[r2SCAN+U] Y7WMo8F48 in R-3: cell volume per atom = 16.7 Å3/atom
[r²SCAN] Zr4ZnO2 in Cmcm: modulus of rigidity = 79 GPa, Young's modulus E = 205 GPa
[r²SCAN] LiScO2 in I41/amd, (001) slab (remark: on (001), next to O and Sc): E_ads(dissociated H2, adjacent fragments, r2SCAN) = 0.52 eV
[r²SCAN] Mn4FeAl5 in P4/mmm: average energy of a set of vacancies = 1.24 eV
[r²SCAN] Ti2Ta4Al7 in R-3m: density = 7.95 g/cm3, E_hull (compound itself excluded from the hull) = 36 meV/atom, cohesion energy = 5.46 eV atom⁻¹, electronic DOS g(EF) = 0.61 per eV per atom
[r2SCAN+rVV10] Ba3TaAs3O in Pnma: modulus of rigidity = 17 GPa, Young's modulus E = 45 GPa
[r²SCAN] Nb48Si16C in P2, no spin: density = 7.44 g/cm3, cohesion energy = 6.47 eV atom⁻¹, electronic DOS g(EF) = 0.639 per eV per atom
[r²SCAN] Mg2Pt in I4/mcm, (110) surface: r2SCAN molecular adsorption energy of N2 = -0.08 eV